DFT results

* cubic ordered Cd0.25Hg0.75Te in Pm-3m: PET-OMat-S (machine-learned potential) Hill-averaged shear modulus GH 18.75 GPa, Hill-averaged Young's modulus 49.84 GPa, ω_max(Γ) of the simulation cell 112.7 cm^-1, polycrystalline Poisson's ratio ν (Hill average) 0.329, polycrystalline longitudinal sound velocity 2.898 km/s, polycrystalline shear wave velocity 1.463 km/s
* hexagonal CaMgSi(11-20) surface in P-6m2, slab thickness = 9.1 Å: PET-MAD-S 1.6 (machine-learned potential) surface energy γ 1.00 J m⁻²
* BiSbOS2, two-dimensional crystal: SCAN (remark: doubtful) EA 3.11 eV
* rhombohedral Sb(0001) surface in R-3m, slab thickness = 11.0 Å: DFT-PBE (remark: doubtful: it includes the strain energy of another functional's geometry) surface energy γ 0.12 J m⁻²
* Ta2O5 in Cmmm, (110) surface, 11.1 Å film: HSE06@PBE EA 3.49 eV [experiment: Ta2O5 (phase not stated): electron affinity 3.3 eV]
* hexagonal TaW2N3 in P-6m2: r2SCAN+SOC (remark: doubtful: it includes the strain energy of another functional's geometry) E_form -0.51 eV atom⁻¹
* high-temperature clinoenstatite (MgSiO3) in C2/c, (001) surface plane, slab thickness = 9.9 Å: revPBE (remark: doubtful: it includes the strain energy of another functional's geometry) surface energy γ 0.96 J m⁻²
* orthorhombic FeNiB2 in Pmc21: PET-OMat-S (machine-learned potential) (remark: doubtful: the cell and its end members may not have kept one structure) E_mix (ref. FeB and NiB, both Pnma) -2.388 meV per atom
* Sb4S3Te3 in C2/m: DFT-PBE volume 30.9 Å3/atom
* rhombohedral ScZnAlO4 in R3m: rigid-ion Morse (force field) elastic tensor component C44 78.00 GPa
* Ni3Fe, (111) slab, about 8 Å thick, with cobalt in place of the outermost nickel: DFT-PBE (remark: doubtful) near-EF spin polarization -72.25 %
* tetragonal CoNiAl2 in P4/mmm: DFT-PBE DOS near EF (about ±0.2 eV) 0.584 states/eV per atom
* orthorhombic WP(100) surface, slab thickness = 5.7 Å: DFT-PBEsol surface energy γ 2.49 J m⁻²
* Cu4S3O, two-dimensional crystal: DFT-PBEsol E_form -0.01 eV atom⁻¹
* beta-Sn in I41/amd, (100) surface, 8.9 Å film: revPBE workfunction 3.99 eV [experiment: work function 4.4 eV ((100) face)]
* rutile-type ZrO2(001) surface, slab thickness = 6.5 Å: DFT-PBEsol VBM depth below vacuum 6.50 eV